Simulation summary

| Formula | System | Theory | Remark | Result |
|---|---|---|---|---|
| gaseous MnMe | name: methylmanganese | G0W0@ωB97X-D3(BJ)//ωB97X-D3(BJ) | not checked against measurements; a ground state's spin is unsure | negative of the energy of occupied level 7 relative to vacuum, counted from the highest, degenerate levels grouped 13.5 eV; negative of the energy of occupied level 8 relative to vacuum, counted from the highest, degenerate levels grouped 13.8 eV; negative of the energy of occupied level 9 relative to vacuum, counted from the highest, degenerate levels grouped 21.1 eV |
| LaAlO3 in non-crystalline form | reaction Al-O + H2O → Al-OH + H-O of one molecule with one Al-O bond, at one 1.75 Å bond picked as typical, with the attacked Al bonded to 4 O, and the leaving O to 2 Al and 2 La at angles of 85°, 121° and 126° to the bond | transition-state theory on r²SCAN+rVV10 | not checked against measurements; a learned potential made the glass; other bonds change too; the search is unsure in glasses with a metal; no tunnelling or back reaction | base-10 logarithm of the per-bond reaction rate in s⁻¹ under equilibrium with the gas phase (p = 1 bar, T = 400 °C) -4.2; base-10 logarithm of the per-bond reaction rate in s⁻¹ under equilibrium with the gas phase (p = 1 bar, T = 900 °C) -0.3 |